According to r2SCAN meta-GGA, a C interstitial defect in orthorhombic TiGd2O5 has a difference in total cell magnetic moment (with minus without one interstitial C atom) of 0.00 μB.